At the DFT-HSE06 level, V_O near the a-HfO2/a-InGaZn4O7 interface (0.6 Å deep in a-InGaZn4O7, measured from interface 1) (remark: one site in one model; one charge is only metastable; the glass itself may hold the carrier; the defect moves or rebonds away from this site; a lower state of another sort isn't counted; a lower structure may be missing; this method missed its lab check) shows a Fermi level above the amorphous InGaZn4O7 VBM at which charge states +2 and 0 have equal formation energy of 3.15 eV.